crystal  system  functional  remark  N 1s binding energy (referenced to the vacuum level of the adsorbate-free surface, calibrated to one measured line) [eV]
hydroxylated monoclinic HfO2(-111) surface (2.3 terminal OH/nm², 2.3 bridging OH/nm²)  N atom (in C4H12N2Sn; bonded to 2 C and Sn) of the adsorbed product of the step O-H* + O-Sn(NMe2)3* → (O)2Sn(NMe2)2* + HNMe2 (earlier: Sn(NMe2)4 binds at O-H and loses NMe2 as HNMe2), 0.76 nm⁻² coverage  PBEsol ΔSCF on r²SCAN+rVV10 geometries  its lab check passed, but had no case like this; the product may have lower forms  403.67